Calculated properties

Task: estimate the DFT-r2SCAN result for Ir5Ni3 [I-4m2] (-1.6% biaxial strain in the (001) plane).
Answer: density of electronic states g(E) within roughly 0.2 eV on either side of the Fermi level 1.459 states/eV per atom, strain-induced change in total energy 9.480 meV/atom and mean in-plane stress (negative in compression) -7.764 GPa

Task: estimate the DFT-r2SCAN result for Ru7Ir [I4/mmm] (on the lattice of Fe7Ir).
Answer: density of electronic states g(E) within roughly 0.2 eV on either side of the Fermi level 1.268 states/eV per atom

Task: estimate the DFT-PBEsol result for ScTaPt4Ga2 [P-6m2] (at 6 GPa).
Answer: density of electronic states g(E) within roughly 0.2 eV on either side of the Fermi level 0.430 states/eV per atom

Task: estimate the r²SCAN+SOC result for LaYBiO2 [P4/mmm].
Answer: density of electronic states g(E) within roughly 0.2 eV on either side of the Fermi level 0.141 states/eV per atom